Within DFT (r2SCAN), the Na2GeTeO6(0001) surface in P-31c, No. 163 (top layer Na, then 3 O) is found to have a Δz of surface Na (positive away from the slab center) of -0.25 Å.

Within r²SCAN with HSE06 band edges, C on O's site in 2H-BaNiO3 in P63/mmc (in the growth that favours it most) (remark: further charges may be stable) is found to have a formation energy (charge +2, Fermi level at VBM) of 4.49 eV and a formation energy (charge +1, Fermi level at VBM) of 3.53 eV.

The point defect V(Cd) in wurtz-kesterite Ag2CdSnS4 was studied in r²SCAN+rVV10 with HSE06 band edges, where its number of unpaired electrons in the 0 charge state equals 0.00, its number of unpaired electrons in the -1 charge state equals 1 and its number of unpaired electrons in the -2 charge state equals 0.00.

A random alloy of PdSi0.5Sn0.5 in Pnma was studied in DFT (r2SCAN), where its volume equals 17.2 Å³/atom.